Calculated properties

* GeO8Si3 (P321, trigonal), ordered P321 structure with 12% unlike-atom pairs: PBEsol energy relative to the P3 ordering -4.597 meV per atom